Computed values

With harmonic transition-state theory on optB88-vdW//rev-vdW-DF2, we obtain for the reaction cyclo[CH(SiH)CHCHCHCH]* → (Cp)* + SiH* on Si-terminated NiSi2(111) (remark: the same calculation in rev-vdW-DF2 missed its lab check on barriers) a log10 of the forward rate constant in s⁻¹ (200 °C) of 9.3, a log10 of the forward rate constant in s⁻¹ (300 °C) of 10.1, a log10 of the forward rate constant in s⁻¹ (400 °C) of 10.7 and a log10 of the backward rate constant in s⁻¹ (300 °C, per site at unit coverages) of 9.8.
Calculations on V_O in low-density a-InGaZnO₄ (5.53 g/cm³) with DD-PBE0 (remark: a learned potential made the glass; may be too deep; leaves out levels buried in the valence band; some of its traps are shallow in r2SCAN, and may ionise in a larger cell) yield a standard deviation over sites of the filled Kohn-Sham defect level (charge 0) of 0.39 eV.